Simulation summary

SiI2CH3(ads) → SiICH3(ads) + I(ads) on Si-terminated TaSi2(10-12) | harmonic transition-state theory on r2SCAN+rVV10//rev-vdW-DF2 (remark: the same calculation in rev-vdW-DF2 missed its lab check on barriers) | log10(k1/s⁻¹), forward step, T = 200 °C 11.6 | log10(k1/s⁻¹), forward step, T = 300 °C 11.8 | log10(k1/s⁻¹), forward step, T = 400 °C 11.9
sapphire (alumina), aluminum-site chromium (CrAl), lowest-energy structure taken separately for each charge | DD-r2SCAN (remark: the supercell may bias an open shell's anisotropy; not checked against measurements) | P_min (q = +1, EF at VBM), lowest principal value of the elastic dipole tensor Pij (P > 0 for expansion) 0.4 eV | intermediate principal value of the elastic dipole tensor (positive = expansive) for charge state +1, Fermi level at the VBM 0.4 eV | P1 in the +1 charge state for EF = Ev (elastic dipole principal values ordered P1 ≥ P2 ≥ P3, positive for dilatation of the crystal) 8.4 eV
otherwise H-covered Si(001)-2×1, with its top layer of Ge, band of the antisymmetric B-H stretch of BH2 bonded to two Ge (one mode per cell) at the reacting site after the step B2H6(g) → BH3* + BH3(g) (at the two atoms of one dimer (bare Ge and bare Ge)), cell area 2.4 nm² | r2SCAN+rVV10 (remark: not checked against measurements; this method's intensities are noisy on Si and Ge, and weak ones by twofold or more; the product may have lower forms) | IR intensity per cell with the field normal to the surface 0.0 km/mol
Cl/Si0.5Ge0.5(100)-(2×1) (two Cl per dimer, one on each atom), reaction Cl* + B2H6 → H* + B2H5Cl, 1.22 nm² supercell, gas pressure 10 Pa | transition-state theory on r2SCAN+rVV10 (remark: this method missed its lab check on sticking probabilities; a lower path may exist; one random arrangement of the alloy) | kB T² d ln k/dT for the reaction from the adsorbed state at 250 °C 1.66 eV | log10 A (s⁻¹), reaction from the adsorbed state, 250 °C 11.0 | log10 of the first-order rate constant for reaction of the adsorbed species, in s⁻¹, at 250 °C -4.9 | base-10 logarithm of the reverse rate coefficient in s⁻¹ at 250 °C 0.2 | log10 of the reaction probability per impingement at T = 250 °C -18.2
gaseous AlH3(PMe3)⁻, doublet, in loosely held pieces, anion of: trihydrido(trimethylphosphine)aluminium | ωB97X-D3(BJ) (remark: the ion is at best metastable) | net Hirshfeld charge on the Al atom -0.19 e | unpaired spin population on aluminum from Hirshfeld analysis 0.84
short-circuited thin-film capacitor of (001)-oriented P4mm BaTiO3 contacted by the VO2 planes of two SrVO3(001) electrodes, 17 cation layers, BaO-terminated, cubic perovskite SrVO3 strained to match the film, abrupt interfaces, single domain | LDA on r2SCAN+rVV10 geometries (remark: the same calculation in HSE06 missed its lab check; carriers spilled into the film in r2SCAN+rVV10, so barriers and fields reflect a pinned band edge, not the interface) | n-type SBH (polarization away from the interface) 0.36 eV | n-type Schottky barrier with polarisation pointing towards the interface -0.18 eV | hole Schottky barrier height with polarization pointing away from the interface 1.41 eV | hole barrier height for polarization directed toward the interface 1.94 eV
gaseous Al(NH3), name: amminealuminium | PBE0-D3(BJ)//ωB97X-D3(BJ) (remark: not checked against measurements) | vertical photodetachment energy of the anion (loosely associated fragments) 0.66 eV
the aqueous oxidation of the Si-Ge bond of SiH3-GeH3 (a cluster model of SiGe) by H2O2, 3 further explicit waters, etchant at 1 mol/L, multistep oxidation | ωB97M-V/C-PCM//B3LYP-D4 (remark: this method missed its lab check; ωB97M-V's barriers for Ge and SiGe are far above those from measured etch rates) | overall free-energy barrier ΔG‡ (25 °C, largest climb from the reactants or any earlier minimum) 141.2 kJ mol⁻¹ | log10 of the per-bond transition state theory rate in s⁻¹ at 25 °C in 1 M etchant -11.9
the transition state of the gas-phase reaction WF6 + Si(OCH3)(OSiH3)3 → W(OSi(OSiH3)3)F5 + CH3F, singlet path; second reactant: a molecular model of a methoxy group; surface modeled: silica | ωB97X-D3(BJ) | interatomic distance R(W-F) of the cleaving bond 2.01 Å | MBO(W–F) for the breaking bond 0.64 | interatomic distance R(C-O) of the cleaving bond 2.10 Å | MBO(C–O) for the breaking bond 0.27 | bond-forming W···O distance 1.99 Å | forming-bond W-O Mayer BO 0.75
the reaction SiFI3* → SiFI2* + I* on Si-terminated hexagonal MoSi2(10-11) | r2SCAN+rVV10//rev-vdW-DF2 (remark: the same calculation in rev-vdW-DF2 missed its lab check) | activation energy (Ea) relative to the adsorbed reactant state 0.65 eV | ETS − E(gas-phase reactant) -0.05 eV
bcc W/CsCl-type RhAl interface with contact planes W(110)//RhAl(110), stacking from bottom to top, 11:6 coincidence cell, strain ≤ 0.9%, close-packed rows rotated by 9° from one crystal to the next | r2SCAN meta-GGA (remark: an idealized interface) | interlayer spacing between the lower W and the upper RhAl 2.36 Å | shortest W-Al distance between the lower W and the upper RhAl 2.60 Å | shortest W-Rh distance between the lower W and the upper RhAl 2.59 Å
single Cu adatom on a pseudomorphic Pd monolayer on Cu(100) | r2SCAN+rVV10 (remark: the adatom is partly embedded, or the surface buckles under it; probably depends on the cell's size; the added element's arrangement is assumed) | energy change for site exchange with a surface atom 0.056 eV
the transition state of the gas-phase oxidative addition RhCl(CO) + NH3 → RhH(NH2)Cl(CO), triplet path | ωB97X-D3(BJ) | interatomic distance R(N-H) of the cleaving bond 1.57 Å | MBO(N–H) for the breaking bond 0.38 | bond-forming Rh···N distance 2.02 Å | forming-bond Rh-N Mayer BO 0.59 | bond-forming Rh···H distance 1.63 Å | forming-bond Rh-H Mayer BO 0.58
aqueous reaction of water with the SiO2 model cluster Si(OH)F2-OSiH3 that breaks the Si–O bond, microsolvated by 3 additional waters, in pure water, associative channel | PBE0-D3(BJ)/SMD//B3LYP-D4 (remark: this method missed its lab check) | ΔG(TS4) vs. separated reactants (Si–O cleavage, 25 °C) 44.3 kJ mol⁻¹ | ΔG of the product complex vs. separated reactants (25 °C) 12.0 kJ mol⁻¹
aluminum antimonide [F-43m, cubic], As_Sb at the ISF on the (111) plane, charge state 0 | r2SCAN (VASP) (remark: not checked against measurements) | segregation energy at the site closest to the fault plane (negative = bound) 0.021 eV | ΔE_seg (most favorable site near the fault, negative = segregation favored) 0.007 eV
clean TiO2 anatase (101), ordered monolayer of the thiol C11H24OS (R-SH → RS* + H*, R = 11-hydroxyundecyl, H* on a surface anion) | r2SCAN+rVV10 on rev-vdW-DF2 geometries (remark: this kind of calculation missed its lab check; at one density or more, protons moved, so the layer isn't quite the equation's product) | coverage Γ of lowest E per molecule (tested at 2.58, 3.45 and 5.17) 5.17 molecules/nm²
NiAl [Pm-3m], 0.2 at.% excess Al | PBEsol + dilute-defect thermodynamics (remark: the same calculation in r2SCAN missed its lab check on diffusion in compounds; a lower path may exist) | effective Ea of diffusion by the divacancy mechanism at 300 °C, sum of formation and migration energies 3.34 eV | Ea = E_f + Em for diffusion by the Al interstitial mechanism at 300 °C, effective value 5.11 eV
LiCaSn [P-6m2, hexagonal], geometry optimized at the r²SCAN level | PBEsol + Boltzmann transport with a constant relaxation time (remark: the same calculation in r2SCAN missed its lab check on Hall coefficients for a constant mean free path) | ordinary low-field Hall coefficient RH for B ∥ a at 295 K (negative for electrons) 20.0 ×10⁻¹⁰ m³/C | low-field ordinary Hall coeff. (295 K, B ∥ c, n-type negative) 16.0 ×10⁻¹⁰ m³/C | orientationally averaged weak-field ordinary Hall coefficient at 295 K 18.7 ×10⁻¹⁰ m³/C
SiO2 on (11-20) 4H-SiC, Si atom (bonded to 3 O at 1.55 to 1.56 Å; 2.0 Å from the defect's centre; 3.7 Å into the amorphous SiO2 from the interface) at an O vacancy (charge +2; 4.0 Å into the amorphous SiO2 from the interface) in a stack | HSE06 hybrid DFT (remark: one small model of the interface) | ground-state IAO charge of Si 1.92 e
ZrI3 adsorbed on Si-terminated ZrSi2(021) (axes c < a < b) | rev-vdW-DF2 | ΔZPE of adsorption 0.02 eV | adsorbate net charge from Bader charge analysis 0.02 e | adsorbate-induced work function change, one adsorbate per 0.92 nm² 0.06 eV | ω_max of the adsorbate (harmonic) 204 cm⁻¹
the aqueous cleavage of the Sn-O bond of Sn(CH3)(OH)2-OSn(OH)2CH3 (a cluster model of a tin-oxo resist) by H2SO4, 3 further explicit waters, etchant at 1 mol/L, its parts already together, a path on which the metal first binds the new group | LC-ωPBE-D3(BJ)/SMD//B3LYP-D4 (remark: this method missed its lab check; the metal has fewer neighbors than in many solids, so may react far more easily than its film; the metal may hold too few waters; ωB97M-V's barriers on metals are below measured ones; forms with a further bridge, which can be much lower, were left out) | overall free-energy barrier ΔG‡ (25 °C, largest climb from the reactants or any earlier minimum) 27.8 kJ mol⁻¹ | lg(k/s⁻¹) per bond from Eyring theory at 25 °C and c(preassociated etchant) = 1 mol/L 7.9
4H-SiC [P63mc], interstitial C, net spin 0 μB at charge +2 and 1 μB at charge +1 | HISS (remark: such values missed their lab check) | spectral width of the emission at T = 0 K (e⁻ capture, initial q = +2) 0.45 eV
one added water molecule (whole or as two hydroxyls) in amorphous In-Ga-Zn oxide (In:Ga:Zn = 1:4:1), at a site beside a void where it rests at charge 0 as a whole molecule, with O bonded to In at 2.24 Å, Fermi level at the conduction band minimum, against water vapour | HISS (remark: a learned potential made the glass; not checked against measurements, and a related check on crystals missed; without dispersion; one site in one model) | energy of formation for charge state 0 -0.37 eV
gaseous MoCp2(NH2)⁺, cation of: amidobis(cyclopentadienyl)molybdenum | ωB97M-V//ωB97X-D3(BJ) | multiplicity of the electronic ground state 1
Si28B6P4O75 model of BPSG with three B and two P for every 14 Si, one triplet O2 molecule, most favorable site in one cell, center to nearest glass atom 3.01 Å before insertion, shortest contact after insertion 2.91 Å for O–O | r2SCAN+rVV10 (remark: not checked against measurements; the glass is a bond-switching model; the search can miss sites where the gas takes an electron or reacts) | solution energy E_sol (gas-phase reference, negative = bound) -0.33 eV | ZPE term in the dissolution energy 0.03 eV
CsCl-type RuSi(110) with one adsorbed C atom per cell, 96 Å² surface cell | r2SCAN + Boltzmann transport (remark: this method missed its lab check on pure metals; a wider cell would probably scatter more) | complement of the specularity parameter, 1 - p (0 for specular scattering) 0.314 | surface-scattering contribution to the resistivity–thickness product per surface, thick-film limit, averaged over current directions 10.29 μΩ cm nm | thickness-normalized surface resistivity contribution, Δρ·t per surface, thick film, [001] current direction 8.39 μΩ cm nm | thickness-normalized surface resistivity contribution, Δρ·t per surface, thick film, [1-10] current direction 12.27 μΩ cm nm | diffuse scattering cross section per defect 3.8 Å² | defect-induced increase in the resistivity-thickness product, scaled to a defect density of 1 nm⁻² 1.25 μΩ cm nm
reaction ZnHCl(g) + e⁻ → ZnCl(g) + H⁻(g) | r2SCAN-D4//ωB97X-D3(BJ) (remark: not checked against measurements) | reaction threshold energy from thermochemistry at 0 K 2.66 eV
LiCa2Si3 [Pnnm, orthorhombic], relaxed using the r2SCAN functional, c the shortest axis and b the longest | r2SCAN + Boltzmann transport with a constant mean free path (remark: this method missed its lab check; so anisotropic that a polycrystal's value can lie far from the mean; numerically unsure, as it hardly conducts in one direction) | ordinary low-field Hall coefficient RH for B ∥ a at 295 K (negative for electrons) 0.931 ×10⁻¹⁰ m³/C | ordinary RH (B ∥ b, B → 0, 295 K) 13.1 ×10⁻¹⁰ m³/C | low-field ordinary Hall coeff. (295 K, B ∥ c, n-type negative) 17.0 ×10⁻¹⁰ m³/C | orientationally averaged weak-field ordinary Hall coefficient at 295 K 10.3 ×10⁻¹⁰ m³/C
conversion of [Hf(OH)4(H2O)2] to [Hf(HO2)(OH)3(H2O)2] in water with uptake of H2O2 and release of H2O, ligand, in any protonation state: peroxide | ωB97M-V/SMD//B3LYP-D4 with 12 explicit outer waters (remark: not checked against measurements, and ωB97M-V/SMD's mean absolute error on binding constants is 1.8 log units) | logarithm of the equilibrium constant (log_10 K) at 25 °C 4.4 | standard Gibbs free energy of reaction at 25 °C -24.9 kJ mol⁻¹
titanium nitride [Fm-3m, cubic], randomly distributed substitutional C on N sites, N-site fraction 12%, overall site fraction 5.8/100, no phonons, direction-averaged | r2SCAN + Kubo-Greenwood on PBEsol geometries (remark: not checked against measurements) | residual (zero-temperature) resistivity 3.7 μΩ·cm | ratio of residual resistivity ρ0 to defect content 0.64 μΩ cm per % of sites
Ag [Fm-3m], free-standing 3.05 nm thick (110) film, 21 atomic layers, 300 K, current along [1-10] | PBEsol + non-self-consistent spin-orbit coupling on rescaled r2SCAN geometries (remark: not checked against measurements) | ballistic electrical conductance per unit transverse length 36.0 G₀/nm | ballistic electrical conductance divided by cross-section area 0.928 ×10¹⁵ S/m² | ballistic G/A as a fraction of the bulk value 1.00 | fraction of bulk conductivity at the same constant scattering time 0.967
(100) surface of body-centered cubic tungsten with 8.1 nitrogen atoms per square nanometer randomly deposited and then annealed, averaged over 2 independent structures, in-plane cell area 161 Å² | r2SCAN meta-GGA (remark: the bare face reconstructs in this cell) | mean W–N bond distance across the interface between added atoms and substrate 2.13 Å